Calculations on Ti on the Hf site adjacent to F on the O site in polar orthorhombic HfO2 in Pca21 (charge 0, spin 1/2, on the O site with 3 Hf at a mean 2.10 Å, about C1 symmetry, nucleus: Ti with 6 O at 2.04 to 2.39 Å and 1 F at 2.15 Å, part of the defect and with the most spin) with DD-PBE0 on HSE06 geometries (remark: transition-metal guests' couplings missed their lab check; the electron may be partly the host's own; the orbital term is left out, and may be large) yield a ⁴⁷Ti anisotropic hyperfine coupling b (A∥ = a + 2b) of 18.0 MHz.
With PBEsol on HSE06 geometries, we obtain for Mg on Ti's site next to a vacancy of O in rutile TiO2 in P42/mnm (charge -1, spin 1/2, about C1 symmetry, nucleus: Ti with 6 O at 1.91 to 2.03 Å, 3.53 Å from the atom with the most spin, mean of 2 alike) (remark: hardly checked against measurements for such a metal; the orbital term is left out, and may be large) a ⁴⁷Ti anisotropic hyperfine coupling b (A∥ = a + 2b) of -0.32 MHz.